[r²SCAN+rVV10] BiTlSeTe (P-6m2): mean atomic volume = 32.2 Å^3/atom